Computed values

1. N3 Sc2 Y1(1 1 0) surface in #139, 6.9 Å thick film: HSE06 hybrid DFT valence band maximum below the vacuum level 3.66 eV
2. alpha-lithium iodate, N atom occupying an O lattice site (N_O), doped with 16.7% nitrogen: DFT (PBE) calculated width of the largest electronic gap close to E_F 1.849 eV, calculated energy separation between the highest filled and lowest empty states 0.420 eV; vs experimental value: undoped LiIO3 (P63): band gap = 4.0 eV (298 K)
3. Mg1 S3 Zn2(0 1 0) surface in #8, 11.5 Å thick film: DFT-LDA calculated lowest direct bandgap 2.550 eV
4. iridium disulfide(0 0 1) surface in #205, 11.3 Å thick film: DFT (PBE) calculated E_g 0.00 eV; vs experimental value: IrS2 (orthorhombic, Pnma): optical gap = 0.9 eV (polycrystal, p-type)
5. trinickel silicide in #221, neutral Ni vacancy defect (Vac_Ni), Si-rich environment, 32 atoms per supercell: TPSS (remark: doubtful: it includes the strain energy of another functional's geometry) formation energy 1.34 eV
6. orthorhombic tridymite (silica) in #20, (1 1 0) face, 13.1 Å thick film: r2SCAN+rVV10 calculated E_g 2.26 eV; vs experimental value: bulk SiO2 (phase not stated): band gap = 9.0 eV (300 K)
7. ordered Al₀.₇₅In₀.₂₅GaO₃ in #164: MACE-MPA-0 (machine-learned potential) VRH shear modulus G 75.43 GPa, Hill-averaged Young's modulus 199.2 GPa, maximum phonon frequency at Γ (simulation cell) 689.0 cm-1, Hill-averaged Poisson ratio 0.320, isotropic aggregate V_P 7.378 km s⁻¹, speed of sound (shear waves, polycrystal) 3.792 km s⁻¹
8. C1 N1 Ti3 W1 in #44, neutral H interstitial (Hᵢ), supercell of 30 atoms: DFT-LDA density of electronic states g(E) within roughly 0.4 eV on either side of the Fermi level 0.526 states/eV per atom
9. Hg1 Na2 O2 in #139, neutral Na-on-Hg antisite defect (Na_Hg), supercell of 25 atoms: DFT (PBE) avg. 1NN radial relaxation around the defect (+ outward, − inward) 0.154 Å, max. displacement of host atoms 0.154 Å
10. Al5 Mo1 in #15, Pb atom occupying an Al lattice site (Pb_Al) (next to 10 Al and 2 Mo), 1 in every 30 substituted: r2SCAN+SOC density of electronic states g(E) within roughly 0.4 eV on either side of the Fermi level 0.272 states/eV per atom
11. Al1 In6(1 1 0) surface in #12, 9.6 Å thick film: DFT (PBE) E_surf 0.32 J/m2
12. Bi1 O4 Sc3 Se2 in #38: SevenNet-0 (machine-learned potential) ΔE_f -2.43 eV per atom
13. ordered Ga₀.₅Al₀.₅As(1 0 0) surface in #31, 8.1 Å thick film: DFT (PBE) valence band maximum below the vacuum level 5.36 eV
14. Mo2 Re1 S8 W1 in #25: rev-vdW-DF2 density of electronic states g(E) within roughly 0.4 eV on either side of the Fermi level 0.253 states/eV per atom
15. ordered Na₀.₇₅Li₀.₂₅S(112̄0) surface in #187, 4.3 Å thick film: DFT (PBEsol) conduction band minimum below the vacuum level 2.26 eV
16. iridium oxide, (100) surface slab, roughly 11 angstroms thick: DFT (PBEsol) E_vac − E_F 6.20 eV